Simulation summary

* Sn7Au2Ca [I4/mmm]: BLYP mean density of states in a window of roughly ±0.2 eV centred on E_F 0.541 states/eV per atom
* InTaNbC [P-3m1]: r2SCAN meta-GGA mean density of states in a window of roughly ±0.2 eV centred on E_F 0.408 states/eV per atom, shear modulus (VRH average) 107.0 GPa, aggregate Young's modulus Y (VRH) 267.0 GPa, elastic stiffness coefficient c11 310.1 GPa, elastic stiffness coefficient c12 83.52 GPa, elastic stiffness coefficient c13 126.4 GPa
* Ti2GaSi [P63/mmc]: r2SCAN meta-GGA mean density of states in a window of roughly ±0.2 eV centred on E_F 0.551 states/eV per atom
* OsRhPtNi [Pmmm]: r2SCAN meta-GGA mean density of states in a window of roughly ±0.2 eV centred on E_F 1.360 states/eV per atom, average Fermi velocity 3.346 10⁵ m/s
* InCuRhZr [F-43m]: DFT (PBEsol) mean density of states in a window of roughly ±0.2 eV centred on E_F 0.726 states/eV per atom, average Fermi velocity 3.529 10⁵ m/s
* HgV [P2_1/m], on the lattice of VAu: mBEEF (remark: doubtful) mean density of states in a window of roughly ±0.2 eV centred on E_F 0.665 states/eV per atom, average Fermi velocity 3.838 10⁵ m/s
* 1T-TaS2 [P-3m1]: r²SCAN+rVV10 mean density of states in a window of roughly ±0.2 eV centred on E_F 0.505 states/eV per atom, average Fermi velocity 5.313 10⁵ m/s
* AuAg2Te2 [C2/m], +2.4% biaxial strain in the (010) plane: HSE06 hybrid DFT mean density of states in a window of roughly ±0.2 eV centred on E_F 0.143 states/eV per atom
* In4Pt3Pd [Im-3m], +1.5% uniaxial strain along [110]: r2SCAN meta-GGA mean density of states in a window of roughly ±0.2 eV centred on E_F 0.312 states/eV per atom, ΔE vs. the undeformed cell 0.562 meV/atom, stress along the uniaxial loading direction (positive for tension) 0.853 GPa
* Ni5PdFe3Mn [Pmm2]: DFT-LDA mean density of states in a window of roughly ±0.2 eV centred on E_F 1.188 states/eV per atom, spin polarization near E_F -2.32 %, largest local magnetic moment (spin contribution) 2.555 μ_B
* Al6Cu3Pt [P3m1], -1.2% biaxial strain in the (0001) plane: r2SCAN meta-GGA mean density of states in a window of roughly ±0.2 eV centred on E_F 0.255 states/eV per atom, ΔE vs. the undeformed cell 3.927 meV/atom, mean in-plane stress σ_∥ (positive = tensile) -3.516 GPa
* HgCdSn2S4 [P2/m]: DFT (PBEsol) mean density of states in a window of roughly ±0.2 eV centred on E_F 0.174 states/eV per atom
* W6Nb [C2/m]: DFT (PBEsol) mean density of states in a window of roughly ±0.2 eV centred on E_F 0.380 states/eV per atom
* TaFeNi2 [P4/mmm]: MS1 mean density of states in a window of roughly ±0.2 eV centred on E_F 0.368 states/eV per atom, average Fermi velocity 2.574 10⁵ m/s, spin polarization near E_F -80.97 %, largest local magnetic moment (spin contribution) 1.280 μ_B
* NiVSi [P6_3/mmc]: rSCAN mean density of states in a window of roughly ±0.2 eV centred on E_F 0.878 states/eV per atom
* LaMg2As2 [P-3m1], +4.5% biaxial strain in the (0001) plane, other dimensions held: LDA (VWN) mean density of states in a window of roughly ±0.2 eV centred on E_F 0.495 states/eV per atom
* Ru2VTi3Si4 [Amm2], -1.5% uniaxial strain along [010]: DFT (PBEsol) mean density of states in a window of roughly ±0.2 eV centred on E_F 0.720 states/eV per atom, spin polarization near E_F 12.64 %, largest local magnetic moment (spin contribution) 0.495 μ_B, ΔE vs. the undeformed cell 2.918 meV/atom, stress along the uniaxial loading direction (positive for tension) -4.427 GPa
* BiZnV [I4/mmm]: r²SCAN-L (remark: doubtful: the average over energy may be far from the value at the Fermi level itself, and can even change the other way) mean density of states in a window of roughly ±0.2 eV centred on E_F 0.695 states/eV per atom
* NiAs-type SnIr, at 6 GPa: DFT (PBEsol) mean density of states in a window of roughly ±0.2 eV centred on E_F 0.372 states/eV per atom, average Fermi velocity 8.153 10⁵ m/s
* PdPt7 [Fm-3m], +1.5% biaxial strain in the (001) plane: DFT (PBEsol) mean density of states in a window of roughly ±0.2 eV centred on E_F 1.856 states/eV per atom, ΔE vs. the undeformed cell 5.121 meV/atom, mean in-plane stress σ_∥ (positive = tensile) 3.408 GPa
* CoZrHf2 [Cmc2_1], -2.4% uniaxial strain along [100]: DFT (PBEsol) mean density of states in a window of roughly ±0.2 eV centred on E_F 1.098 states/eV per atom, ΔE vs. the undeformed cell 4.139 meV/atom, stress along the uniaxial loading direction (positive for tension) -3.099 GPa
* Cu2RhIrMo4 [P4/mmm]: DFT-LDA mean density of states in a window of roughly ±0.2 eV centred on E_F 1.120 states/eV per atom
* AgV3 [Pm-3m]: DFT (PBEsol) mean density of states in a window of roughly ±0.2 eV centred on E_F 1.640 states/eV per atom, average Fermi velocity 2.423 10⁵ m/s
* SnInNi [F-43m]: DFT-LDA mean density of states in a window of roughly ±0.2 eV centred on E_F 0.344 states/eV per atom, average Fermi velocity 9.843 10⁵ m/s
* SnSi3C2Ge2 [Cm]: DFT (PBEsol) mean density of states in a window of roughly ±0.2 eV centred on E_F 0.244 states/eV per atom
* GaAlHf6P [P-6]: rev-vdW-DF2 mean density of states in a window of roughly ±0.2 eV centred on E_F 0.600 states/eV per atom
* Mo2PrSi2C [P4/mmm]: r²SCAN+rVV10 mean density of states in a window of roughly ±0.2 eV centred on E_F 0.459 states/eV per atom
* Ba4AsS3 [Pm-3m], +1.2% biaxial strain in the (111) plane: DFT (PBEsol) mean density of states in a window of roughly ±0.2 eV centred on E_F 0.522 states/eV per atom, ΔE vs. the undeformed cell 1.729 meV/atom, mean in-plane stress σ_∥ (positive = tensile) 0.732 GPa
* ZnP2 [R3m]: HSE06 hybrid DFT mean density of states in a window of roughly ±0.2 eV centred on E_F 0.267 states/eV per atom, average Fermi velocity 11.02 10⁵ m/s
* CrFI2 [Immm]: DFT-LDA mean density of states in a window of roughly ±0.2 eV centred on E_F 0.227 states/eV per atom, average Fermi velocity 2.085 10⁵ m/s, spin polarization near E_F 99.92 %, largest local magnetic moment (spin contribution) 2.789 μ_B
* Al2Cu3Co3 [Amm2]: WC mean density of states in a window of roughly ±0.2 eV centred on E_F 0.912 states/eV per atom, spin polarization near E_F -49.21 %, largest local magnetic moment (spin contribution) 0.868 μ_B
* ZrSeTe [C2/m], +1.6% uniaxial strain along [010]: DFT-LDA mean density of states in a window of roughly ±0.2 eV centred on E_F 0.139 states/eV per atom